Simulation summary

At the r²SCAN-D4/SMD//B3LYP-D4 level, the aqueous cleavage of the Si-O bond of SiF3-OAl(OH)2(H2O) (a cluster model of a silicate of Al) by HF with H3O⁺ (3 further explicit waters, etchant at 1 mol/L, its parts already together, associative path) (remark: this method missed its lab check; the metal has fewer neighbors than in many solids, so may react far more easily than its film; the metal may hold too few waters; forms with a further bridge, which can be much lower, were left out) shows a Gibbs energy barrier at 25 °C (largest rise from the reactants or any minimum reached first) of 50.2 kJ/mol and a log10 of the Eyring rate per bond in s⁻¹ (25 °C, 1 mol/L of preassociated etchant) of 4.0.

According to DLPNO-CCSD(T)/CBS//B3LYP-D4 plus ωB97M-V/SMD solvation, Si nitride Si-N bond cleavage by OH⁻ (Si(NH2)3-NH2 cluster, aqueous phase) (4 further explicit waters, etchant at 1 mol/L, associative path) (remark: this method missed its lab check; ωB97M-V's Si-N barriers are far below those from measured etch rates) has a Gibbs energy barrier at 25 °C (largest rise from the reactants or any minimum reached first) of 65.3 kJ/mol and a log10 of the Eyring rate per bond in s⁻¹ (25 °C, 1 mol/L of etchant) of 1.3.

According to r²SCAN-D4/SMD//B3LYP-D4, the aqueous cleavage of the Si-O bond of Si(OH)2-O in the ring Si(OH)2O(SiH2O) (a cluster model of strained SiO2) by HF with H3O⁺ (3 further explicit waters, etchant at 1 mol/L, its parts already together, an alternative to the lowest path found, associative path) (remark: this method missed its lab check) has a Gibbs energy barrier at 25 °C (largest rise from the reactants or any minimum reached first) of 34.3 kJ/mol.

At the ωB97M-V/SMD//B3LYP-D4 level, the splitting of the B–O bond of B(OH)2-OSi(OH)3 (a molecular model of borosilicate glass) on reaction with H3PO4 in water (6 further explicit waters, etchant at 1 mol/L, associative path) (remark: this method missed its lab check) shows a Gibbs energy barrier at 25 °C (largest rise from the reactants or any minimum reached first) of 54.2 kJ/mol, a log10 of the Eyring rate per bond in s⁻¹ (25 °C, 1 mol/L of etchant) of 3.3 and a log10 of the second-order Eyring rate constant per bond in L mol⁻¹ s⁻¹ (25 °C, dilute limit) of 3.3.

At the PBE0-D3(BJ)/SMD//B3LYP-D4 level, the aqueous cleavage of the Si-O bond of Si(OH)3-OGe(OH)3 (a cluster model of SiGe's oxide) by HF with H3PO4 (3 further explicit waters, etchant at 1 mol/L, its parts already together, an alternative to the lowest path found, associative path) (remark: this method missed its lab check) shows a Gibbs energy barrier at 25 °C (largest rise from the reactants or any minimum reached first) of 59.4 kJ/mol.

At the PBE0-D3(BJ)/SMD//B3LYP-D4 level, Si nitride Si-N bond cleavage by H2PO4⁻ (Si(NH2)(OH)2-N(SiH3)2 cluster, aqueous phase) (3 further explicit waters, etchant at 1 mol/L, associative path) (remark: this method missed its lab check; probably overstates the barrier, as another protonated group would leave first; ωB97M-V's Si-N barriers are far below those from measured etch rates) shows a Gibbs energy barrier at 25 °C (largest rise from the reactants or any minimum reached first) of 36.5 kJ/mol and a log10 of the Eyring rate per bond in s⁻¹ (25 °C, 1 mol/L of etchant) of 6.4.

At the ωB97M-V/SMD//B3LYP-D4 level, the aqueous cleavage of the Si-H bond of SiH-H on an edge of a ten-atom cage cut from silicon and capped with H, as on a (100) face (a cluster model of silicon) by HF with H3O⁺ (3 further explicit waters, etchant at 1 mol/L, its parts already together, direct path with no adduct) (remark: this method missed its lab check) shows a Gibbs energy barrier at 25 °C (largest rise from the reactants or any minimum reached first) of 98.7 kJ/mol and a log10 of the Eyring rate per bond in s⁻¹ (25 °C, 1 mol/L of preassociated etchant) of -4.5.

According to PBE0-D3(BJ)/SMD//B3LYP-D4, the aqueous cleavage of the Si-N bond of SiF3-N(SiH3)2 (a cluster model of silicon nitride) by F⁻ (6 further explicit waters, etchant at 1 mol/L, associative path) (remark: this method missed its lab check; ωB97M-V's Si-N barriers are far below those from measured etch rates) has a Gibbs energy barrier at 25 °C (largest rise from the reactants or any minimum reached first) of 41.7 kJ/mol and a log10 of the Eyring rate per bond in s⁻¹ (25 °C, 1 mol/L of etchant) of 5.5.

At the ωB97M-V/C-PCM//B3LYP-D4 level, Ge–O bond cleavage in Ge(OH)3-OSiH3 (a cluster model of SiGe oxide) by HF in aqueous solution (6 further explicit waters, etchant at 1 mol/L, associative path) (remark: this method missed its lab check) shows a Gibbs energy barrier at 25 °C (largest rise from the reactants or any minimum reached first) of 40.6 kJ/mol and a log10 of the Eyring rate per bond in s⁻¹ (25 °C, 1 mol/L of etchant) of 5.7.

At the LC-ωPBE-D3(BJ)/SMD//B3LYP-D4 level, the aqueous cleavage of the Si-Si bond of SiH(SiH3)2-SiH3 (a cluster model of silicon) by F⁻ (4 further explicit waters, etchant at 1 mol/L, an alternative to the lowest path found, associative path) (remark: this method missed its lab check) shows a Gibbs energy barrier at 25 °C (largest rise from the reactants or any minimum reached first) of 134.8 kJ/mol.

At the r²SCAN-D4/SMD//B3LYP-D4 level, the aqueous cleavage of the Ti-N bond of Ti(OH)3-NHTi(OH)3 (a cluster model of the oxidised surface of a nitride of Ti) by HBr (3 further explicit waters, etchant at 1 mol/L, its parts already together, a path on which the metal first binds the new group) (remark: this method missed its lab check; rough, as its top isn't a saddle; the metal has fewer neighbors than in many solids, so may react far more easily than its film; the metal may hold too few waters; ωB97M-V's barriers on metals are below measured ones; forms with a further bridge, which can be much lower, were left out) shows a Gibbs energy barrier at 25 °C (largest rise from the reactants or any minimum reached first) of 28.6 kJ/mol and a log10 of the Eyring rate per bond in s⁻¹ (25 °C, 1 mol/L of preassociated etchant) of 7.8.

According to r²SCAN-D4/SMD//B3LYP-D4, the oxidative attack of H2O2 together with NH3 on the Si–Si bond of the silicon model cluster Si(SiH3)3-SiH3 in water (3 further explicit waters, etchant at 1 mol/L, its parts already together, multistep oxidation) (remark: this method missed its lab check) has a Gibbs energy barrier at 25 °C (largest rise from the reactants or any minimum reached first) of 59.4 kJ/mol and a log10 of the Eyring rate per bond in s⁻¹ (25 °C, 1 mol/L of preassociated etchant) of 2.4.

According to r²SCAN-D4/SMD//B3LYP-D4, aqueous-phase scission of the niobium–oxygen bond in NbO(OH)2-ONbO(OH)2 (a molecular model for Nb2O5) by HF (3 further explicit waters, etchant at 1 mol/L, a path on which the metal first binds the new group) (remark: this method missed its lab check; the metal has fewer neighbors than in many solids, so may react far more easily than its film; the metal may hold too few waters; ωB97M-V's barriers on metals are below measured ones; forms with a further bridge, which can be much lower, were left out) has a Gibbs energy barrier at 25 °C (largest rise from the reactants or any minimum reached first) of 31.3 kJ/mol and a log10 of the Eyring rate per bond in s⁻¹ (25 °C, 1 mol/L of etchant) of 7.3.

According to ωB97M-V/C-PCM//B3LYP-D4, the Si-Ge bond-breaking step in wet etching of SiGe (modeled by the Si(GeH3)(SiH3)(OH)-GeH3 cluster) by liquid water (3 further explicit waters, in pure water, direct path with no adduct) (remark: this method missed its lab check; ωB97M-V's barriers for Ge and SiGe are far above those from measured etch rates) has a Gibbs energy barrier at 25 °C (largest rise from the reactants or any minimum reached first) of 96.9 kJ/mol and a log10 of the Eyring rate per bond in s⁻¹ (25 °C, in pure water) of -4.2.

According to ωB97M-V/SMD//B3LYP-D4, hydrolytic Hf–N bond cleavage with H3O⁺ in acidic aqueous solution (oxidised hafnium nitride surface modelled as a Hf(OH)3-NHHf(OH)3 cluster) (3 further explicit waters, etchant at 1 mol/L, hydrolysis) (remark: this method missed its lab check; the vibrations don't confirm a saddle; the metal has fewer neighbors than in many solids, so may react far more easily than its film; the metal may hold too few waters; ωB97M-V's barriers on metals are below measured ones; forms with a further bridge, which can be much lower, were left out) has a Gibbs energy barrier at 25 °C (largest rise from the reactants or any minimum reached first) of 54.9 kJ/mol and a log10 of the Eyring rate per bond in s⁻¹ (25 °C, 1 mol/L of etchant) of 3.2.

According to LC-ωPBE-D3(BJ)/SMD//B3LYP-D4, the rupture of the Si–N linkage of Si(NH2)3–NH2 (a molecular model of silicon nitride) on reaction with the F⁻ ion in water (1 further explicit water, etchant at 1 mol/L, associative path) (remark: this method missed its lab check; with so few waters the barrier may be far off; ωB97M-V's Si-N barriers are far below those from measured etch rates) has a Gibbs energy barrier at 25 °C (largest rise from the reactants or any minimum reached first) of 69.7 kJ/mol and a log10 of the Eyring rate per bond in s⁻¹ (25 °C, 1 mol/L of etchant) of 0.6.